First-principles data

clean (-111) surface of HfO2 in the monoclinic phase, band of the Mo-O stretch of O bonded to Hf and Mo (the higher in wavenumber of 2 such; one mode per cell) at the reacting site after the step MoO2Cl2 → MoO2Cl* + Cl*, supercell cross-section 1.3 nm² / r2SCAN+rVV10 (remark: such values missed their lab check in r2SCAN+rVV10; the product may have lower forms) / harmonic frequency 931 cm^-1
α-cristobalite SiO2(101) slab bearing 4.9 single silanols (≡Si-OH) per square nanometer of surface, band of the symmetric C-H stretch of CH3 bonded to Si (2 modes per cell) at the reacting site after the step O-H* + SiMe3Cl → O-SiMe2Cl* + CH4, supercell cross-section 1.6 nm² / PBEsol (remark: such values missed their lab check in r2SCAN+rVV10; the product may have lower forms) / intensity-weighted centroid of the harmonic frequencies 2950 cm^-1
(10-10) face of AlN whose topmost Al atoms each carry one NH2 and whose topmost N atoms each carry one H, band of the C-H stretch of CH3 bonded to N (the 3rd highest in wavenumber of 3 such; 2 modes per cell) at the reacting site after the step N-H* + Hf(NEtMe)4 → N-Hf(NEtMe)3* + HNEtMe, supercell cross-section 0.9 nm² / rev-vdW-DF2 (remark: the product may have lower forms) / intensity-weighted centroid of the harmonic frequencies 2800 cm^-1
otherwise H-covered 4H-SiC(000-1) with bilayer steps, band of the bend of CH bonded to three Si (2 modes per cell) at the reacting site after the step SiH4(g) → SiH3* + H* (at an atom of a step's edge and the lower terrace's nearest (bare Si and bare C); with very narrow terraces), supercell cross-section 2.6 nm² / rev-vdW-DF2 (remark: the product may have lower forms) / intensity-weighted centroid of the harmonic frequencies 939 cm^-1
monoclinic ZrO2, pair made of a carbon-for-oxygen substitution and a silicon-for-zirconium substitution, charge +2, at a 3-fold site of O, C1 symmetry, local vibrational mode: the highest of 2 / PBEsol at r2SCAN's lattice (remark: its lab check passed, but had no case like this) / harmonic vibrational frequency 1020 cm^-1
H-covered Si(001)-2×1, band of the bend of SiH bonded to two Si (the higher in wavenumber of 2 such; one mode per cell) at the reacting site after the step H* + H* → H2(g) (with both atoms from the first of two neighbouring top atoms that aren't dimerised (SiH-H and SiH-H); each site atom also has an outer H), 2.4 nm² cell / r2SCAN+rVV10 (remark: the product may have lower forms) / harmonic frequency 655 cm^-1 / harmonic wavenumber ν̃ of the deuterated analogue (D instead of H) 495 cm^-1
β-Si3N4(0001) with 6.0 NH2 and 6.0 NH per nm², band of the bend of NH bonded to two Si (the higher in wavenumber of 2 such; one mode per cell) at the reacting site before the step N-H* + SiMe3Cl → N-SiMe2Cl* + CH4, 1.5 nm² cell / HSE06-D3(BJ) (remark: such values missed their lab check in r2SCAN+rVV10) / harmonic frequency 1225 cm^-1
otherwise H-covered Ge(110), band of the antisymmetric deformation of SiH3 bonded to Ge (2 modes per cell) at the reacting site after the step SiH4(g) → SiH3* + H* (at two bonded surface atoms (bare Ge and bare Ge)), 1.4 nm² cell / rev-vdW-DF2 (remark: the product may have lower forms) / intensity-weighted centroid of the harmonic frequencies 902 cm^-1
bixbyite In2O3 (Ia-3), C on O's site next to Zn on In's site, charge +3, C1 symmetry, local vibrational mode: the highest of 3, mainly a stretch of O-C / r2SCAN (remark: its lab check passed, but had no case like this) / harmonic vibrational frequency 1347 cm^-1 / harmonic frequency with ¹³C substituted for ¹²C at the defect C atom 1312 cm^-1 / harmonic frequency ω with an O atom 1.28 Å away from the defect's C labeled as ¹⁸O instead of ¹⁶O 1330 cm^-1
B4 ZnO, oxygen self-interstitial, charge +1, C1 symmetry, local vibrational mode: the only one, mainly a stretch of O-O / HSE06 at r2SCAN's lattice (remark: its lab check passed, but had no case like this) / harmonic vibrational frequency 1283 cm^-1
sapphire (Al2O3), carbon-for-oxygen substitution, charge -1, C2 symmetry, local vibrational mode: the 2nd highest of 2 / RPBE at r2SCAN's lattice (remark: its lab check passed, but had no case like this; may lie within the host's longitudinal optical band) / harmonic vibrational frequency 882 cm^-1
gaseous MoClBr, name: bromochloromolybdenum / ωB97X-D3(BJ) / vibrational wavenumber in the harmonic approximation (mode 1 out of 3, lowest first) 63 cm^-1 / vibrational wavenumber in the harmonic approximation (mode 2 out of 3, lowest first) 287 cm^-1 / vibrational wavenumber in the harmonic approximation (mode 3 out of 3, lowest first) 412 cm^-1
gaseous W(N2)⁻, quartet, anion of: (dinitrogen)tungsten / ωB97X-D3(BJ) (remark: a ground state's spin is unsure) / vibrational wavenumber in the harmonic approximation (mode 1 out of 4, lowest first) 326 cm^-1 / vibrational wavenumber in the harmonic approximation (mode 2 out of 4, lowest first) 329 cm^-1 / vibrational wavenumber in the harmonic approximation (mode 3 out of 4, lowest first) 426 cm^-1 / vibrational wavenumber in the harmonic approximation (mode 4 out of 4, lowest first) 1884 cm^-1
gaseous Li(OH)⁻, doublet, anion of: hydroxolithium / ωB97X-D3(BJ) (remark: more diffuse functions might bind the anion more) / vibrational wavenumber in the harmonic approximation (mode 1 out of 4, lowest first) 266 cm^-1 / vibrational wavenumber in the harmonic approximation (mode 2 out of 4, lowest first) 274 cm^-1 / vibrational wavenumber in the harmonic approximation (mode 3 out of 4, lowest first) 820 cm^-1 / vibrational wavenumber in the harmonic approximation (mode 4 out of 4, lowest first) 4031 cm^-1
ordered Hf0.5Zr0.5O2 (Pc), pair made of a scandium-for-hafnium substitution and the hydrogen interstitial, polar orthorhombic phase, Hf and Zr in alternate (001) planes, charge +1, C1 symmetry, local vibrational mode: the 2nd highest of 3, a bend or wag of H across its bond to O / RPBE at r2SCAN's lattice / harmonic vibrational frequency 951 cm^-1
gaseous ZnHBr, name: bromohydridozinc / ωB97X-D3(BJ) / vibrational wavenumber in the harmonic approximation (mode 1 out of 4, lowest first) 322 cm^-1 / vibrational wavenumber in the harmonic approximation (mode 2 out of 4, lowest first) 435 cm^-1 / vibrational wavenumber in the harmonic approximation (mode 3 out of 4, lowest first) 436 cm^-1 / vibrational wavenumber in the harmonic approximation (mode 4 out of 4, lowest first) 1993 cm^-1